First-principles data

Ga4Se3S in P63mc, #186 | r2SCAN+rVV10 and r2SCAN (remark: signs depend on the cell's orientation) | piezoelectric stress coefficient e15 0.00 C m⁻² | piezoelectric stress coefficient e31 -0.01 C m⁻² | piezoelectric stress coefficient e33 0.01 C m⁻²
Hg2MgTe3 in Cmc21, #36, electron carriers | r2SCAN with spin–orbit coupling (remark: The undoped crystal's own electrons and holes change the coefficient by 10 μV/K or more up to 10¹⁸ per cm³ at 900 K, and the second set's often at heavier doping and lower temperature too. Those values hang on the gap, and on giving electrons and holes the same relaxation time. r2SCAN usually makes a gap too narrow. HSE06 gives these bands a gap of 0.83 eV) | (S²σ/τ)_max at T = 300 K 0.99 ×10¹⁰ W/(m K² s) | (S²σ/τ)_max at T = 600 K 2.7 ×10¹⁰ W/(m K² s) | (S²σ/τ)_max at T = 900 K 5.0 ×10¹⁰ W/(m K² s)
β′-MoO3 in P21/c, #14 | r²SCAN | high-frequency dielectric constant ε∞ 5.48 | real part of the refractive index 2.34 | optical birefringence 0.502 | below-bandgap Fresnel reflectance 0.161 | electronic polarisability 7.67 Å³ per formula unit | highest longitudinal-optic (LO) polar mode frequency 1013 cm-1; vs experimental value: MoO3 (Pnma): electronic permittivity 5.31, refractive index 2.3
c-Zr3N4 in I-43d | r²SCAN (remark: without LO-TO splitting) | highest optical phonon frequency at Γ 676 cm-1